W2NCl8 [P-1] by r²SCAN+U+rVV10 -> volume 24.4 A^3/atom